Computed values

Within GGA-PBEsol, Cu4Co3 (#166) (+2% biaxial strain in the (0001) plane) is found to have a DOS within ~0.2 eV of EF of 0.966 states/eV per atom, a spin polarization ratio near the Fermi energy of -64.62 %, a highest spin moment of any atom of 1.605 μ_B, a total energy per atom referenced to zero strain of 10.17 meV per atom and a direction-averaged in-plane stress σip (positive for tension) of 7.528 GPa.
Within AM05, Nb5CN4 (R-3m) (at 3 GPa) is found to have a DOS within ~0.2 eV of EF of 0.416 states/eV per atom.
Within PW91, Ni2HfSi2 (#139) (+2% uniaxial strain along [001]) is found to have a DOS within ~0.2 eV of EF of 0.567 states/eV per atom.
Within LAK, Zr4C3N (#166) is found to have a DOS within ~0.2 eV of EF of 0.144 states/eV per atom.
Within rev-vdW-DF2, an ultrathin sheet of MgSiS3 is found to have a DOS within ~0.2 eV of EF of 0.335 states/eV per atom.
Within GGA-PBEsol, an ultrathin sheet of FeTe (remark: doubtful) is found to have a DOS within ~0.2 eV of EF of 0.496 states/eV per atom, a spin polarization ratio near the Fermi energy of -18.47 % and a highest spin moment of any atom of 1.869 μ_B.
Within GGA-PBEsol, FeCo2NiB2 (Cm) is found to have a DOS within ~0.2 eV of EF of 1.058 states/eV per atom, a spin polarization ratio near the Fermi energy of -45.55 % and a highest spin moment of any atom of 1.864 μ_B.
Within GGA-PBEsol, MoTi (#221) (on the lattice of WMo) is found to have a DOS within ~0.2 eV of EF of 1.706 states/eV per atom and a mean Fermi speed of 4.239 10⁵ m/s.
Within LDA, PtHfS2Se2 (#10) (on the lattice of TiPtS2Se2) (remark: doubtful) is found to have a DOS within ~0.2 eV of EF of 0.098 states/eV per atom.
SnSb (#53) was studied in GGA-PBE (remark: doubtful: the k-mesh, or the interpolation on it, may be too coarse), where its DOS within ~0.2 eV of EF equals 0.504 states/eV per atom.
Within revTPSS, Pd2LaGe2 (#139) is found to have a DOS within ~0.2 eV of EF of 0.559 states/eV per atom.
Within LDA, PdNi (#166) is found to have a DOS within ~0.2 eV of EF of 1.637 states/eV per atom, a mean Fermi speed of 2.905 10⁵ m/s, a spin polarization ratio near the Fermi energy of -70.79 % and a highest spin moment of any atom of 0.759 μ_B.